According to r²SCAN, IrTiZn2 (space group F-43m) has an a-axis lattice constant of 6.111 Å, a crystal density of 10.79 g cm⁻³, a nearest-neighbor distance averaged over all atoms of 2.646 Å and a closest atom–atom distance of 2.646 Å.
At the r²SCAN level, Cd_Ag in AgHg2S4Tl (space group I-42m) (1 out of 4) shows an a-axis lattice constant of 5.948 Å, a c lattice constant of 11.86 Å, an average distance from the dopant site to its 4 nearest neighbors of 2.562 Å and an atomic volume change ΔΩ/Ω_0 of 1.325 %.
According to GGA-PBEsol, In8As3Sb5 (space group P-1) has an a-axis lattice constant of 4.125 Å, a unit cell dimension b of 9.322 Å and a c lattice constant of 11.08 Å.
At the GGA-PBEsol level, BiF6In (space group R-3) shows an a-axis lattice constant of 5.823 Å, a c lattice constant of 15.05 Å, a crystal density of 4.934 g cm⁻³, a nearest-neighbor distance averaged over all atoms of 2.105 Å and a closest atom–atom distance of 2.083 Å.
According to r²SCAN, Co_Pd in Ga4Pd3Pt (space group R3) (1 out of 12) has an a-axis lattice constant of 6.931 Å, a c lattice constant of 8.442 Å, an average distance from the dopant site to its 13 nearest neighbors of 2.749 Å and an atomic volume change ΔΩ/Ω_0 of -1.079 %.
According to r²SCAN, BiRhS2 (space group R-3m) has an a-axis lattice constant of 3.538 Å and a c lattice constant of 24.18 Å.
At the r²SCAN level, Sc6Rh5Ge (space group Immm) shows an a-axis lattice constant of 4.561 Å, a unit cell dimension b of 6.470 Å and a c lattice constant of 13.78 Å.
According to r²SCAN, Zr_Ti in BRh6Ti2 (space group Fm-3m) (1 out of 8) has an a-axis lattice constant of 7.858 Å, an average distance from the dopant site to its 12 nearest neighbors of 2.820 Å and an atomic volume change ΔΩ/Ω_0 of 0.895 %.
According to HSE, ordered Mg0.5Zn0.5In2O4 (space group R3m) has an a-axis lattice constant of 6.338 Å and a c lattice constant of 15.19 Å.
According to r²SCAN, As_Ge (site 2 of 2) in Ge2IrPd3Si2 (space group Pm) (dopant: As, 12.5%) has an a-axis lattice constant of 5.613 Å, a unit cell dimension b of 3.531 Å, a c lattice constant of 6.196 Å, an average distance from the dopant site to its 8 nearest neighbors of 2.662 Å and an atomic volume change ΔΩ/Ω_0 of 0.371 %.
At the r²SCAN level, C2GaNb4 (space group R-3m) shows an a-axis lattice constant of 3.139 Å and a c lattice constant of 35.36 Å.
According to r²SCAN, Au_Pt in Pt3V (space group P6_3/mmc) (1 out of 18) has an a-axis lattice constant of 5.516 Å, a c lattice constant of 4.505 Å, an average distance from the dopant site to its 12 nearest neighbors of 2.786 Å and an atomic volume change ΔΩ/Ω_0 of 0.726 %.